| Crystal | System | Theory | Remark | Core-level Mg 2p3/2 binding-energy shift (relative to the substrate's own line) [eV] |
|---|---|---|---|---|
| bare MgO (100) substrate | surface Mg atom (bonded to 5 O; 2.2 Å below the adsorbate-free surface's top heavy atom) beside intact adsorbed Si2Cl6, adsorbate coverage of 0.71 per nm² | PBEsol ΔSCF on r2SCAN+rVV10 geometries | its lab check passed, but had no case like this; a bond of the surface opens | 0.44 |